Simulation summary

According to DFT-r2SCAN, ordered Cs<sub>0.5</sub>Rb<sub>1.5</sub>KAs in P3m1 (at a pressure of 3 GPa) has a lattice constant a of 5.600 angstrom, a lattice parameter c of 10.44 angstrom, a ρ<sub>calc</sub> of 3.615 g cm⁻³, a mean nearest-neighbour distance of 3.343 angstrom, a shortest As–neighbor distance in the first coordination shell of 3.233 angstrom and a first-shell As bond distance (max.) of 3.692 angstrom.
According to PET-OMat-S (machine-learned potential), In2AlP2As in Cm has an E<sub>form</sub> of -0.34 eV per atom.